Simulation summary

We ran DFT-LDA on Sn-site Sb in SnGe4C in P3m1 (1-in-4 replacement) and found that its energy of substitution is 0.2 eV.
We ran GGA-PBEsol on a (001)-oriented surface of rock-salt LiF (22.0 Å thick layer) and found that its ionization potential is 7.7 eV. In the lab, LiF (Fm-3m) shows an ionisation energy of 12 eV (approximate value, top of F 2p valence band).